1. BCl3 adsorbed on amorphous HfO2 with 6.7 F per nm², coverage 0.84 per nm², intact: rev-vdW-DF2//r²SCAN+rVV10 (remark: not checked against measurements; one small patch, and a learned potential made the glass; the surface is metastable, as it has a lower form) E_ad (negative values indicate attraction to the surface) -1.20 eV
2. wurtzite ZnO (P63mc), Li on Zn's site next to a vacancy of Zn, charge -2, spin 1/2, about C1 symmetry: PBEsol on HSE06 geometries net unpaired spin on all lithium atoms combined 0.00 electrons, net unpaired spin on all oxygen atoms combined 0.91 electrons, net unpaired spin on all zinc atoms combined 0.09 electrons
3. gaseous CHF=CF, name: 1,2-difluorovinyl radical: binary-encounter-Bethe (BEB) theory on Hartree-Fock orbitals with an ωB97M-V threshold (remark: not checked against measurements) electron-impact total ionization cross section (TICS) at 100 eV 5.34 Å², electron-impact total ionization cross section (TICS) at 200 eV 4.77 Å², electron-impact total ionization cross section (TICS) at 500 eV 3.08 Å², electron-impact total ionization cross section (TICS) at 1000 eV 1.94 Å²
4. bond scission in MoO(HCl)NCl3* to give MoONCl3* and HCl* on a β-Mo2N(001) slab terminated by Mo and N atoms: rev-vdW-DF2 (remark: this method missed its lab check; only an estimate, as no saddle converged) energy barrier for the surface reaction from the adsorbed initial state 0.22 eV
5. bare Ru(0001), Hf atom (in C10H10ClHf; bonded to 10 C and Cl, and to 3 Ru of the surface) of reacted HfCp2Cl2 (split into C10H10ClHf (on Ru) and Cl (on Ru)), coverage 0.99 per nm²: PBEsol ΔSCF on r²SCAN+rVV10 geometries (remark: its lab check passed, but had no case like this; its calibration, in a metal, may not carry over; other products may be lower; less sure for a transition metal in a compound) E_B(Hf 4f7/2) (E_F = 0, calibrated to one experimental line) 15.48 eV
6. 1H-MoS2 monolayer, free-standing, with one top-side S point vacancy and one Ca atom: r²SCAN+rVV10 (remark: not checked against measurements; an electronic state is unsure) penetration barrier from above, relative to the landing site 7.48 eV, bottom-to-top penetration barrier (E_b) from the as-landed adsorbed state 6.33 eV
7. gas-phase reaction MoCpH(CO)3 → MoCp(CO)3 + H: PBE0-D3(BJ) reactant Mo-H distance to the leaving group 1.700 Å, total Wiberg-Mayer bond order to the leaving ligand 0.58, relaxed bond stiffness (inverse compliance) of the bond being cleaved 206 N/m, QTAIM charge of the leaving ligand in the reactant -0.17 e, ΔE_elec for dissociation into unrelaxed fragments 295 kJ mol⁻¹
8. non-crystalline InGaZnO4 formed by cooling at 270 kelvin per picosecond, O atom (bonded to 2 Ga and 1 Zn; 2.86 Å from the defect) at an O vacancy holding one H (charge +1; as H on metal; the missing O was bonded to 2 In and 2 Zn; nearest metals Zn at 1.8 Å, Zn at 1.8 Å, In at 2.6 Å, In at 2.7 Å and Ga at 2.8 Å): HSE06 on r²SCAN geometries (remark: such values missed their lab check; a learned potential made the glass) oxygen-17 quadrupolar coupling C_Q 4.80 MHz
9. Zn segregant at the Ti-terminated Rh(111)/TiN(111) coincidence interface, solute coverage 1 atom per 1.00 nm², 16:13 coincidence cell, 13.9° rotation, TiN strained -0.4% and -0.4%: DFT (PBEsol) (remark: the same calculation in r2SCAN missed its lab check; an idealized interface, with no sites tried inside the TiN; the conductor would break within itself first) Rice-Wang embrittlement energy per solute atom, signed negative for embrittlers and positive for cohesion enhancers, solute ending up on the Rh fracture surface -0.52 eV
10. amorphous 5:1:3 indium-gallium-zinc oxide, In atom (bonded to 6 O at 2.14 to 2.27 Å), quenched sample no. 4, free of defects: HSE06 on r²SCAN geometries (remark: such values missed their lab check, which had only other elements; a learned potential made the glass) quadrupole coupling constant C_Q of ¹¹⁵In 67 MHz
11. 2H-MoS2 (P63/mmc) with Nb on 2% of the Mo sites (3.7×10²⁰ cm⁻³), bulk layered crystal, periodic array of neutral dopants, at the undoped r2SCAN+rVV10 lattice, no spin-orbit coupling: r²SCAN on r²SCAN+rVV10 geometries (remark: not checked against measurements) host-core-aligned shift of the valence band maximum (VBM) with doping 0.041 eV, valence-band-edge spectral weight after doping 97 %, Nb contribution to the valence band maximum 1.7 %, change in CBM energy due to doping, with the host atom cores as reference 0.017 eV, unfolded spectral weight of the conduction band minimum 98 %, atom-projected weight of Nb at the conduction band edge E_C 0.3 %
12. amorphous Ga2O3 containing one interstitial O2 molecule, site next to a void, relaxing at q = 0 to triplet O2 with no O–metal bonds: DD-PBE0 (remark: a learned potential made the glass; not checked against measurements, and a related check on crystals missed; one site in one model) (0/-2) CTL below the CBM 1.45 eV, (0/-1) CTL below the CBM 1.62 eV, (-1/-2) CTL below the CBM 1.29 eV
13. LaRh2B2C (I4/mmm, tetragonal), r2SCAN lattice parameters and atomic positions: PBEsol + Boltzmann transport with a constant mean free path (remark: not checked against measurements) transverse ordinary magnetoresistance Δρ/ρ_0 (three-axis mean, B × mean free path = 100 T·nm) 1.0 %, transverse ordinary magnetoresistance Δρ/ρ_0 (three-axis mean, B × mean free path = 1000 T·nm) 27 %, longitudinal orbital MR (three-axis average, field × mean free path = 100 T nm) 0.24 %, longitudinal orbital MR (three-axis average, field × mean free path = 1000 T nm) 7.2 %
14. SiO2/Si(111) stack, O atom (bonded to 2 Si at 1.63 to 1.67 Å with an angle of 138°; 3.7 Å from the defect's centre; 0.8 Å into the amorphous SiO2 from the interface) at a Si dangling bond (backed by three Si, a centre of the Pb family) (charge -1; 0.4 Å into the Si from the interface) in a stack: r²SCAN ΔSCF on HSE06 geometries (remark: atoms' shifts narrowly missed their lab check; one small model of the interface) E_B − ⟨E_B⟩ for O 1s (average taken inside the amorphous SiO2 without the defect) -1.50 eV
15. gas-phase dipolar dissociation e⁻ + Ru(C6H6) → C6H6⁺ + Ru⁻ + e⁻: ωB97M-V//ωB97X-D3(BJ) (remark: not checked against measurements; an atom's spin-orbit lowering may be too small) thermochemical threshold at 0 K 10.04 eV
16. gaseous AlH(OH), name: hydrido(hydroxo)aluminium: binary-encounter-Bethe (BEB) theory on Hartree-Fock orbitals with an ωB97M-V threshold (remark: not checked against measurements) electron-impact total ionization cross section (TICS) at 8 eV 0.0381 Å², electron-impact total ionization cross section (TICS) at 10 eV 0.428 Å², electron-impact total ionization cross section (TICS) at 12 eV 0.767 Å², electron-impact total ionization cross section (TICS) at 15 eV 1.44 Å², electron-impact total ionization cross section (TICS) at 20 eV 2.71 Å², electron-impact total ionization cross section (TICS) at 30 eV 4.28 Å²